Calculated properties

Task: estimate the r2SCAN meta-GGA result for the neutral Zn vacancy (VZn) in GaZnAgSe3 [C222_1].
Answer: total magnetic moment change ΔM upon vacancy formation 0.00 μB

Q: What does r2SCAN+rVV10 give for the neutral Hg vacancy (VHg) in cinnabar-type HgSe [P3_221]?
A: The total magnetic moment change ΔM upon vacancy formation is 0.00 μB.

Q: What does r2SCAN meta-GGA give for the neutral N vacancy (VN) in Zr6CN5 [C2/m]?
A: The total magnetic moment change ΔM upon vacancy formation is 0.00 μB.

Q: What does r2SCAN meta-GGA give for the neutral O vacancy (VO) in delafossite ScCuO2 [R-3m]?
A: The total magnetic moment change ΔM upon vacancy formation is 0.00 μB.

Q: What does r2SCAN meta-GGA give for a neutral Y vacancy in Y2Pt2In [P4/mbm]?
A: The total magnetic moment change ΔM upon vacancy formation is 0.00 μB.

Task: estimate the r2SCAN meta-GGA result for the neutral N vacancy (VN) in Hf4GaN3 [P6_3/mmc].
Answer: total magnetic moment change ΔM upon vacancy formation 0.00 μB

Q: What does r2SCAN meta-GGA give for the neutral La vacancy (VLa) in LuLaO3 [Pnma]?
A: The total magnetic moment change ΔM upon vacancy formation is 0.00 μB.

Q: What does r2SCAN meta-GGA give for the neutral Au vacancy (VAu) in AuSrBaSi3 [Fmmm]?
A: The total magnetic moment change ΔM upon vacancy formation is 0.00 μB.

Q: What does r2SCAN meta-GGA give for the neutral N vacancy (VN) in Ni2La3B2N3 [I4/mmm]?
A: The total magnetic moment change ΔM upon vacancy formation is 0.93 μB.

Task: estimate the r2SCAN+rVV10 result for the neutral In vacancy (VIn) in InPbTe2 [R-3m].
Answer: total magnetic moment change ΔM upon vacancy formation 0.00 μB

Task: estimate the r2SCAN+rVV10 result for the neutral Bi vacancy (VBi) in Bi2ZnSr [I4/mmm].
Answer: total magnetic moment change ΔM upon vacancy formation 0.00 μB

Q: What does r2SCAN meta-GGA give for the neutral Nb vacancy (VNb) in CoNbGe [Pnma]?
A: The total magnetic moment change ΔM upon vacancy formation is 0.54 μB.

Task: estimate the r2SCAN meta-GGA result for a neutral O vacancy in Ba3FeNb2O9 [P-3m1].
Answer: total magnetic moment change ΔM upon vacancy formation -2 μB

Task: estimate the r2SCAN meta-GGA result for a neutral Ti vacancy in L12 TiIr3 [Pm-3m].
Answer: total magnetic moment change ΔM upon vacancy formation 0.00 μB

Task: estimate the r2SCAN meta-GGA result for the neutral Hf vacancy (VHf) in Hf3GeO8 [I-42m].
Answer: total magnetic moment change ΔM upon vacancy formation 0.00 μB

Q: What does r2SCAN meta-GGA give for the neutral Bi vacancy (VBi) in ScBiSe3 [P2_1/m]?
A: The total magnetic moment change ΔM upon vacancy formation is 0.00 μB.

Task: estimate the r2SCAN meta-GGA result for the neutral O vacancy (VO) in IrSc6O12 [R-3].
Answer: total magnetic moment change ΔM upon vacancy formation 1.93 μB

Task: estimate the r2SCAN meta-GGA result for the neutral O vacancy (VO) in monoclinic Sr2SiO4.
Answer: total magnetic moment change ΔM upon vacancy formation 0.00 μB

Q: What does r2SCAN meta-GGA give for the neutral S vacancy (VS) in PtAgSbS2 [Cmc2_1]?
A: The total magnetic moment change ΔM upon vacancy formation is 0.00 μB.

Task: estimate the r2SCAN+U result for the neutral O vacancy (VO) in NbTiYO6 [Pna2_1].
Answer: total magnetic moment change ΔM upon vacancy formation 2 μB

Task: estimate the r2SCAN+rVV10 result for the neutral In vacancy (VIn) in wolframite NbInO4.
Answer: total magnetic moment change ΔM upon vacancy formation 1 μB

Q: What does r2SCAN meta-GGA give for a neutral O vacancy in AgCuGa2O4 [P-6m2]?
A: The total magnetic moment change ΔM upon vacancy formation is 0.00 μB.

Task: estimate the r2SCAN meta-GGA result for a neutral Fe vacancy in Ba4Fe4O11 [P1].
Answer: total magnetic moment change ΔM upon vacancy formation 2 μB

Task: estimate the r2SCAN meta-GGA result for the neutral N vacancy (VN) in TiZr2N3 [Immm].
Answer: total magnetic moment change ΔM upon vacancy formation 0.00 μB

Q: What does r2SCAN meta-GGA give for a neutral Ir vacancy in SrLa8Ir4 [C2/m]?
A: The total magnetic moment change ΔM upon vacancy formation is 0.36 μB.

Q: What does r2SCAN meta-GGA give for the neutral N vacancy (VN) in InMg2N [P6_3/mmc]?
A: The total magnetic moment change ΔM upon vacancy formation is 0.00 μB.

Q: What does r2SCAN+rVV10 give for the neutral Ag vacancy (VAg) in kesterite SnZnAg2Te4?
A: The total magnetic moment change ΔM upon vacancy formation is 0.00 μB.

Q: What does r2SCAN meta-GGA give for the neutral Sn vacancy (VSn) in SnZrTe4 [Cmc2_1]?
A: The total magnetic moment change ΔM upon vacancy formation is 0.00 μB.

Q: What does r2SCAN meta-GGA give for a neutral Ga vacancy in Sc4Ga2O [I4/mmm]?
A: The total magnetic moment change ΔM upon vacancy formation is 0.00 μB.

Task: estimate the r2SCAN meta-GGA result for a neutral B vacancy in CuBC4N4 [P-43m].
Answer: total magnetic moment change ΔM upon vacancy formation 1 μB

Task: estimate the r2SCAN+U result for the neutral O vacancy (VO) in Ruddlesden-Popper Fe2Sr3O6 [I4/mmm].
Answer: total magnetic moment change ΔM upon vacancy formation 0.00 μB

Task: estimate the r2SCAN meta-GGA result for the neutral Ca vacancy (VCa) in AgCaGe [C2/m].
Answer: total magnetic moment change ΔM upon vacancy formation 0.00 μB